First-principles data

DFT-PBEsol predicts that the Ge_Al defect in ordered Zr₃In₀.₅Al₀.₅ (Pm3̄, cubic) (1 in 4) has a density of states within about 0.4 eV of the Fermi level of 1.119 states/eV per atom.
DFT (LDA) predicts that I substituting for Cl in a sheet of OsO2Cl2 (1 in 8) has a density of states within about 0.4 eV of the Fermi level of 0.730 states/eV per atom.